First-principles data

Compound, Functional, Remark, log10 of the pseudo-first-order rate coefficient (s⁻¹) at 200 °C under 100 Pa of the co-reactant, log10 of the pseudo-first-order rate coefficient (s⁻¹) at 300 °C under 100 Pa of the co-reactant, log10 of the pseudo-first-order rate coefficient (s⁻¹) at 400 °C under 100 Pa of the co-reactant
gas-phase reaction TaMe5 + H2S → TaMe4(SH) + CH4, transition-state theory on r2SCAN-D4//PBE0-D3(BJ), not checked against measurements; the barrier from the reactants' complex may be much higher, -0.9, -0.5, -0.1
gas-phase reaction SnCp2 + H2O → SnCp(OH) + CpH, transition-state theory on CCSD(T)//PBE0-D3(BJ), not checked against measurements; the barrier from the reactants' complex may be much higher, -4.6, -3.5, -2.7